With the learned potential PET-MAD, at its own relaxed structure and not DFT's, we obtain for AuSiTe (P3̄m1, no. 164) an equilibrium volume predicted by a machine-learned interatomic potential of 23.96 Å³ per atom, a ML-potential energy of formation for structures optimised with the same potential of 0.074 eV per atom and a MLIP energy above competing phases (MLIP-relaxed structures) of 155 meV atom⁻¹. With the learned potential PET-OMATPES, at its own relaxed structure and not DFT's, we obtain for NiAlTaO₅ (Cmc2₁, no. 36) an equilibrium volume predicted by a machine-learned interatomic potential of 11.28 Å³ per atom, a ML-potential energy of formation for structures optimised with the same potential of -2.580 eV per atom and a MLIP energy above competing phases (MLIP-relaxed structures) of 108 meV atom⁻¹. With the learned potential PET-OMATPES, at its own relaxed structure and not DFT's, we obtain for CsMn2SbBr2 (Cmm2) an equilibrium volume predicted by a machine-learned interatomic potential of 30.51 Å³ per atom, a ML-potential energy of formation for structures optimised with the same potential of -1.065 eV per atom and a MLIP energy above competing phases (MLIP-relaxed structures) of 81 meV atom⁻¹. Calculations on CuPtMo₃S₈ (R3m, no. 160) with the learned potential PET-MAD, at its own relaxed structure and not DFT's yield an equilibrium volume predicted by a machine-learned interatomic potential of 17.83 Å³ per atom, a ML-potential energy of formation for structures optimised with the same potential of -0.667 eV per atom and a MLIP energy above competing phases (MLIP-relaxed structures) of 133 meV atom⁻¹. Calculations on La₃GaP₄ (I4̄2d, no. 122) with the learned potential PET-MAD, at its own relaxed structure and not DFT's yield an equilibrium volume predicted by a machine-learned interatomic potential of 24.64 Å³ per atom, a ML-potential energy of formation for structures optimised with the same potential of -1.376 eV per atom and a MLIP energy above competing phases (MLIP-relaxed structures) of 115 meV atom⁻¹. Calculations on Cu₃P₂ (Cmcm, no. 63) with the learned potential PET-MAD, at its own relaxed structure and not DFT's yield an equilibrium volume predicted by a machine-learned interatomic potential of 13.84 Å³ per atom, a ML-potential energy of formation for structures optimised with the same potential of -0.048 eV per atom and a MLIP energy above competing phases (MLIP-relaxed structures) of 65 meV atom⁻¹. Calculations on Sc₂Si₂N₄Se (R3̄, no. 148) with the learned potential PET-MAD, at its own relaxed structure and not DFT's yield an equilibrium volume predicted by a machine-learned interatomic potential of 15.42 Å³ per atom, a ML-potential energy of formation for structures optimised with the same potential of -1.355 eV per atom and a MLIP energy above competing phases (MLIP-relaxed structures) of 324 meV atom⁻¹. With the learned potential PET-MAD, at its own relaxed structure and not DFT's, we obtain for Mg₉N₂Te₆ (P1, no. 1) an equilibrium volume predicted by a machine-learned interatomic potential of 29.27 Å³ per atom, a ML-potential energy of formation for structures optimised with the same potential of -0.867 eV per atom and a MLIP energy above competing phases (MLIP-relaxed structures) of 170 meV atom⁻¹. Calculations on BiGa₂O₅ (Pc, no. 7) with the learned potential PET-MAD, at its own relaxed structure and not DFT's yield an equilibrium volume predicted by a machine-learned interatomic potential of 14.61 Å³ per atom, a ML-potential energy of formation for structures optimised with the same potential of -1.575 eV per atom and a MLIP energy above competing phases (MLIP-relaxed structures) of 154 meV atom⁻¹. With the learned potential PET-OMATPES, at its own relaxed structure and not DFT's, we obtain for Mn4FeGe4 (P-31m) an equilibrium volume predicted by a machine-learned interatomic potential of 14.25 Å³ per atom, a ML-potential energy of formation for structures optimised with the same potential of -0.107 eV per atom and a MLIP energy above competing phases (MLIP-relaxed structures) of 124 meV atom⁻¹. With the learned potential PET-MAD, at its own relaxed structure and not DFT's, we obtain for PbAu2O4 (I41/a) an equilibrium volume predicted by a machine-learned interatomic potential of 14.49 Å³ per atom, a ML-potential energy of formation for structures optimised with the same potential of -0.575 eV per atom and a MLIP energy above competing phases (MLIP-relaxed structures) of -82 meV atom⁻¹. With the learned potential PET-MAD, at its own relaxed structure and not DFT's, we obtain for Sc₂SnS₄ (P2/m, no. 10) an equilibrium volume predicted by a machine-learned interatomic potential of 23.10 Å³ per atom, a ML-potential energy of formation for structures optimised with the same potential of -1.666 eV per atom and a MLIP energy above competing phases (MLIP-relaxed structures) of 45 meV atom⁻¹.